DFT results

Na₄PNCl₂ [P3m1] was studied in PBE, where its volume equals 21 Å^3/atom.
Ag₂CuAl [P4/mmm] (under an applied pressure of 16 GPa) was studied in PBE+D3(BJ), where its density of electronic states g(E) within roughly 0.2 eV on either side of the Fermi level equals 0.272 states/eV per atom and its average electron speed at the Fermi level equals 11.20 10⁵ m/s.